Calculated properties

| compound | space group | system | functional | remark | result |
|---|---|---|---|---|---|
| RuNi2Zn3 | P4/mmm | - | PBEsol | - | ΔE_f -0.12 eV/atom |
| NaYRuH6 | F-43m | -1.6% equibiaxial strain in (111) | r2SCAN | - | strain energy 2.367 meV/atom; average in-plane stress (tensile positive) -2.579 GPa |
| CoSi | Pnma | uniaxially strained by -0.5% along [010] | PBEsol | - | average DOS within approximately ±0.2 eV of the Fermi level 0.597 states/eV per atom; strain energy 0.081 meV/atom; uniaxial stress (tension positive) -0.419 GPa |
| MgPbSn2Te4 | P2/m | - | PET-OMAD-S (machine-learned potential) | without LO-TO splitting | ω_max(Γ) 167 cm⁻¹ |